We ran PBE0-D3(BJ)//ωB97X-D3(BJ) on the gas-phase DI channel e⁻ + NbOBr3 → 2e⁻ + NbOBr2⁺ + Br (remark: not checked against measurements) and found that its thermochemical threshold at 0 K is 12.26 eV.
We ran r2SCAN-D4//ωB97X-D3(BJ) on the gas-phase dissociative ionization e⁻ + Ir(Me-amd)(cod) → Ir(cod)⁺ + Me-amd + 2 e⁻ (Me-amd: N,N'-dimethylacetamidinato, cod: 1,5-cyclooctadiene) (remark: not checked against measurements) and found that its thermochemical threshold at 0 K is 10.49 eV.
We ran ωB97M-V//ωB97X-D3(BJ) on the gas-phase reaction e + MoH → H⁺ + Mo + 2e (remark: not checked against measurements) and found that its thermochemical threshold at 0 K is 15.82 eV.
We ran PBE0-D3(BJ)//ωB97X-D3(BJ) on the gas-phase dissociative electron attachment e⁻ + AsCl2(NHtBu) → AsCl2 + NHtBu⁻ (remark: not checked against measurements) and found that its thermochemical threshold at 0 K is 2.13 eV.
We ran CCSD(T)//ωB97X-D3(BJ) on the gas-phase dissociative ionization e⁻ + GeH3(iBu) → GeH3⁺ + iBu + 2 e⁻ (remark: not checked against measurements) and found that its thermochemical threshold at 0 K is 11.22 eV.
We ran PBE0-D3(BJ)//ωB97X-D3(BJ) on the gas-phase DI channel e⁻ + RhF(CO)2 → 2e⁻ + Rh(CO)2⁺ + F (remark: not checked against measurements; a ground state's spin is unsure) and found that its thermochemical threshold at 0 K is 12.16 eV.
When the gas-phase dissociative ionization e⁻ + CH2NMe2 → MeN=CH2⁺ + CH3 + 2 e⁻ (parent molecule: dimethylaminomethyl radical) is calculated with r2SCAN-D4//ωB97X-D3(BJ) (remark: not checked against measurements), the thermochemical threshold at 0 K is 9.58 eV.
When the gas-phase dissociative ionization e⁻ + EtCHO → CH3CHCHO⁺ + H + 2 e⁻ (parent molecule: propanal) is calculated with PBE0-D3(BJ)//ωB97X-D3(BJ), the thermochemical threshold at 0 K is 12.41 eV.